PET-OMAD-S (machine-learned potential) predicts that monoclinic HgTlRbS2 in P2/c has a ΔE_f of -0.53 eV per atom.